Y<sub>5</sub>Ir<sub>2</sub>Sb in I4/mcm; HSE12s; electronic DOS in a window of about ±0.4 eV centered on the Fermi energy 0.717 states/eV per atom
Hf5NbN6 in R32, Sn substituting for Hf (site 2 of 2), 20% Sn; PBEsol; electronic DOS in a window of about ±0.4 eV centered on the Fermi energy 0.309 states/eV per atom
Si<sub>5</sub>C in P-4m2; HSE06; electronic DOS in a window of about ±0.4 eV centered on the Fermi energy 0.019 states/eV per atom
Ca<sub>2</sub>Zn<sub>3</sub>GaGe<sub>4</sub> in C222, Si at the Ge position (site 1 of 3), 1 in 12; HSE06; electronic DOS in a window of about ±0.4 eV centered on the Fermi energy 0.177 states/eV per atom
BaPtGaSn2 in I4mm, Y substituting for Ba, 1 in 5; HSE06; electronic DOS in a window of about ±0.4 eV centered on the Fermi energy 0.262 states/eV per atom
CaMgYZn in F-43m, Al substituting for Zn, 1 in 8; r²SCAN; electronic DOS in a window of about ±0.4 eV centered on the Fermi energy 0.639 states/eV per atom
Sc<sub>5</sub>Pd<sub>2</sub>Au in I4/mcm, Zr at the Sc position (12-fold site), 1 in 20; r²SCAN; electronic DOS in a window of about ±0.4 eV centered on the Fermi energy 1.044 states/eV per atom
ZrSnS<sub>2</sub>Se<sub>2</sub> in C2/m, Te at the Se position (next to 1 Sn and 2 Zr), 1 in 8; rVV10 (remark: doubtful: it relaxed to a cell whose proportions differ from the given one's by over 8%); electronic DOS in a window of about ±0.4 eV centered on the Fermi energy 0.288 states/eV per atom
Co<sub>3</sub>Si in Pm-3m; r2SCAN+rVV10; electronic DOS in a window of about ±0.4 eV centered on the Fermi energy 0.888 states/eV per atom; spin polarisation near the Fermi level -51.06 %; largest atomic spin magnetic moment 1.550 μB
γ2-Mn5Al8 in R3m; MS-B86bl; electronic DOS in a window of about ±0.4 eV centered on the Fermi energy 0.561 states/eV per atom; spin polarisation near the Fermi level -21.12 %; largest atomic spin magnetic moment 3.205 μB
MnB in Cmcm, C substituting for B, 8.33% C; HSE06; electronic DOS in a window of about ±0.4 eV centered on the Fermi energy 0.266 states/eV per atom; spin polarisation near the Fermi level -18.49 %; total magnetic moment per cell 35.7 μB; largest atomic spin magnetic moment 3.263 μB
NbCr2Pd9 in P4/mmm, neutral Pd vacancy (site 3 of 4), 48-atom cell; r2SCAN+rVV10; electronic DOS in a window of about ±0.4 eV centered on the Fermi energy 0.792 states/eV per atom; spin polarisation near the Fermi level 46.63 %; total magnetic moment per cell 26.72 μB; largest atomic spin magnetic moment 3.525 μB
6R-tantalum disulfide; LDA; electronic DOS in a window of about ±0.4 eV centered on the Fermi energy 0.535 states/eV per atom
ZrSiP<sub>2</sub> in P1, Te at the P position (next to 1 Si), 1 in 14; HISS; electronic DOS in a window of about ±0.4 eV centered on the Fermi energy 0.174 states/eV per atom
V<sub>5</sub>MoFe<sub>2</sub> in I4/mmm, Co at the Fe position, 25% Co; mBEEF (remark: doubtful); electronic DOS in a window of about ±0.4 eV centered on the Fermi energy 0.745 states/eV per atom; spin polarisation near the Fermi level 5.52 %; total magnetic moment per cell 1.654 μB; largest atomic spin magnetic moment 1.982 μB
indium antimonide-IV in Cmcm, Mo at the In position (site 1 of 2), 1 in 12; LDA; electronic DOS in a window of about ±0.4 eV centered on the Fermi energy 0.457 states/eV per atom; spin polarisation near the Fermi level 2.59 %; total magnetic moment per cell 1.827 μB; largest atomic spin magnetic moment 1.716 μB
D03 Fe3Ga in Fm-3m, Ni substituting for Ga, 1 in 8; PBEsol; electronic DOS in a window of about ±0.4 eV centered on the Fermi energy 1.029 states/eV per atom; spin polarisation near the Fermi level -29.97 %; total magnetic moment per cell 49.7 μB; largest atomic spin magnetic moment 2.398 μB
ZrTa<sub>3</sub>C<sub>4</sub> in I4/mmm, neutral missing Ta atom (site 2 of 2), 32-atom cell; optB88-vdW; electronic DOS in a window of about ±0.4 eV centered on the Fermi energy 0.254 states/eV per atom
Cd<sub>2</sub>Sn<sub>2</sub>S<sub>3</sub>Te in P4mm; PBEsol; electronic DOS in a window of about ±0.4 eV centered on the Fermi energy 0.176 states/eV per atom
Rh3Co7 in P-6m2; PBEsol+SOC; electronic DOS in a window of about ±0.4 eV centered on the Fermi energy 1.194 states/eV per atom; largest atomic spin magnetic moment 1.769 μB; largest magnitude of the atomic orbital moment μ<sub>L</sub> 0.094 μB
V8Rh in I4/mmm, neutral V vacancy (next to 2 Rh and 6 V), 27-atom cell; PBEsol; electronic DOS in a window of about ±0.4 eV centered on the Fermi energy 1.213 states/eV per atom
Ru2Si in Pnma; rev-vdW-DF2; electronic DOS in a window of about ±0.4 eV centered on the Fermi energy 0.785 states/eV per atom
C15 Laves phase TaV<sub>2</sub>, Ga at the vanadium position, 1 in 16; HSE06; electronic DOS in a window of about ±0.4 eV centered on the Fermi energy 0.608 states/eV per atom
Cu<sub>3</sub>GeTe<sub>4</sub> in I-42m; vdW-DF3-opt1; electronic DOS in a window of about ±0.4 eV centered on the Fermi energy 0.426 states/eV per atom